DFT results

formula & space group & case & theory & remark & ΔE$_{f}$ [eV] \\
\hline
NiCu$_{2}$ & P$\bar{3}$m1 & neutral $\mathrm{B_{i}}$, 27-atom host supercell, Cu-rich regime & r²SCAN & - & 0.61 \\
LiLa$_{2}$FeO$_{6}$ & R$\bar{3}$ & neutral $\mathrm{Fe_{La}}$, 40-atom host supercell, chemical potentials taken from the elemental phases & r²SCAN & not the ground state & 7.76 \\
Ti3CrN4 & R-3m & neutral Cr vacancy, 32-atom cell, from the pure elements & SevenNet-0 (machine-learned potential) & - & 0.70 \\
Sr$_{2}$Pd$_{3}$AgBi$_{4}$ & P$\bar{4}$m2 & neutral $\mathrm{Vac_{Sr}}$, 30-atom host supercell, chemical potentials taken from the elemental phases & MACE-MPA-0 (machine-learned potential) & - & 2.93 \\
W$_{3}$VS$_{5}$Se$_{3}$ & P3m1 & neutral $\mathrm{H_{i}}$, 36-atom host supercell, chemical potentials taken from the elemental phases & LDA & doubtful: it includes the strain energy of another functional's geometry & -0.61 \\
Ta2Sn3Se10 & P-1 & neutral Se vacancy (site 2 of 5), 30-atom cell, from the pure elements & vdW-DF-cx & doubtful: it includes the strain energy of another functional's geometry & 2.26 \\
ordered Hg$_{0.75}$Zn$_{0.25}$S & P$\bar{4}$3m & neutral $\mathrm{Zn_{i}}$, 32-atom host supercell, chemical potentials taken from the elemental phases & HSE06 & doubtful: it includes the strain energy of another functional's geometry & 1.19 \\
Pd$_{2}$Cu$_{3}$ & C2/m & neutral $\mathrm{Vac_{Cu}}$ (site 1 of 2), 30-atom host supercell, Cu-rich regime & HSE06 & doubtful: it includes the strain energy of another functional's geometry & 1.22 \\
Ga$_{6}$As$_{5}$Sb & P3m1 & neutral $\mathrm{Vac_{Ga}}$ (site 6 of 6), 36-atom host supercell, chemical potentials taken from the elemental phases & r²SCAN & doubtful & 3.51 \\
LiBa5Nb4O15 & R-3m & neutral Nb vacancy (6-fold site), 25-atom cell, from the pure elements & SevenNet-0 (machine-learned potential) & - & 12.64 \\
Ca$_{2}$AsH & Cmcm & neutral $\mathrm{H_{i}}$, 32-atom host supercell, chemical potentials taken from the elemental phases & SCAN+rVV10 & doubtful: it includes the strain energy of another functional's geometry & 1.24 \\
ordered NbW$_{0.5}$Mo$_{0.5}$ & P4/mmm & neutral $\mathrm{Vac_{Mo}}$, 32-atom host supercell, chemical potentials taken from the elemental phases & HSE06 & doubtful: it includes the strain energy of another functional's geometry & 3.43 \\
ordered GaP$_{0.75}$As$_{0.25}$ & P222$_{1}$ & neutral $\mathrm{P_{As}}$, 32-atom host supercell, chemical potentials taken from the elemental phases & PET-OMat-S (machine-learned potential) & - & -0.20 \\
Ba$_{3}$Cu$_{3}$Si$_{2}$ & R$\bar{3}$m & neutral $\mathrm{H_{i}}$, 32-atom host supercell, chemical potentials taken from the elemental phases & r2SCAN+SOC & doubtful: it includes the strain energy of another functional's geometry & -0.21 \\
MnFeSi & P3m1 & neutral $\mathrm{Vac_{Si}}$ (next to 5 Fe and 3 Mn), 36-atom host supercell, chemical potentials taken from the elemental phases & r²SCAN & not the ground state; doubtful & 3.06 \\
SrCaNi4Sn2 & P-6m2 & neutral Sr vacancy, 32-atom cell, from the pure elements & rev-vdW-DF2 & doubtful: it includes the strain energy of another functional's geometry & 3.18 \\
FeBiO$_{4}$ & Cmmm & neutral $\mathrm{H_{i}}$, 24-atom host supercell, chemical potentials taken from the elemental phases & HSE06 & doubtful: it includes the strain energy of another functional's geometry & -1.01 \\
BaH$_{4}$O$_{2}$Br$_{2}$ & C2/c & neutral $\mathrm{Vac_{O}}$, 36-atom host supercell, chemical potentials taken from the elemental phases & r²SCAN & - & 3.49 \\
Pt$_{5}$SSe$_{8}$Te & P3m1 & neutral $\mathrm{Se_{Pt}}$ (site 1 of 5), 45-atom host supercell, chemical potentials taken from the elemental phases & r2SCAN+D3(BJ) & - & 1.94 \\
La$_{3}$Cu$_{4}$P$_{4}$ & Immm & neutral $\mathrm{C_{i}}$, 33-atom host supercell, chemical potentials taken from the elemental phases & HSE06 & doubtful: it includes the strain energy of another functional's geometry & 2.71 \\
Hf$_{3}$PtS$_{4}$Te$_{4}$ & P2/m & neutral $\mathrm{S_{i}}$, 24-atom host supercell, chemical potentials taken from the elemental phases & PET-OMat-S (machine-learned potential) & doubtful: it includes the strain energy of another functional's geometry & -0.11 \\
AuIn$_{2}$Sn$_{2}$Sb & R$\bar{3}$m & neutral $\mathrm{Vac_{In}}$, 24-atom host supercell, chemical potentials taken from the elemental phases & LDA & doubtful: it includes the strain energy of another functional's geometry & 0.83 \\
HfTiSi & Pnma & neutral $\mathrm{Vac_{Si}}$, 24-atom host supercell, chemical potentials taken from the elemental phases & GGA-PBEsol & - & 3.83 \\
RhPdCuAl & F-43m & neutral Rh vacancy, 32-atom cell, from the pure elements & PET-OMAD-S (machine-learned potential) & - & 1.35 \\
Ta$_{5}$W$_{2}$ & R$\bar{3}$m & neutral $\mathrm{Vac_{W}}$, 28-atom host supercell, W-rich regime & PET-OMAD-S (machine-learned potential) & - & 2.94 \\
Ti2SiMoC4 & P3m1 & neutral Ti-on-Mo antisite (site 2 of 2), 48-atom cell, from the pure elements & r2SCAN+SOC & doubtful: it includes the strain energy of another functional's geometry & -1.58 \\
Pb$_{4}$SnSe$_{4}$Te & Cm & neutral $\mathrm{Pb_{Se}}$ (site 2 of 4), 30-atom host supercell, chemical potentials taken from the elemental phases & r²SCAN & - & 3.08 \\
Mg$_{3}$Zn$_{4}$S$_{2}$Se$_{5}$ & R3m & neutral $\mathrm{Vac_{Zn}}$ (site 3 of 4), 42-atom host supercell, chemical potentials taken from the elemental phases & PET-OMat-S (machine-learned potential) & - & 3.22 \\
FrAgS & Cmcm & neutral $\mathrm{Vac_{Fr}}$, 24-atom host supercell, chemical potentials taken from the elemental phases & HSE06 & doubtful: it includes the strain energy of another functional's geometry & 3.10 \\
Zn$_{7}$S$_{4}$Se$_{3}$ & Cm & neutral $\mathrm{Vac_{S}}$ (site 4 of 4), 28-atom host supercell, chemical potentials taken from the elemental phases & LDA & doubtful: it includes the strain energy of another functional's geometry & 4.34 \\
Ga$_{5}$N$_{2}$P$_{3}$ & Cm & neutral $\mathrm{Vac_{Ga}}$ (site 4 of 5), 30-atom host supercell, chemical potentials taken from the elemental phases & GGA-PBEsol & - & 3.83 \\
TiSn$_{2}$TaSe$_{8}$ & C2/m & neutral $\mathrm{Sn_{Se}}$ (site 3 of 4), 24-atom host supercell, chemical potentials taken from the elemental phases & SCAN+rVV10 & doubtful: it includes the strain energy of another functional's geometry & 1.35 \\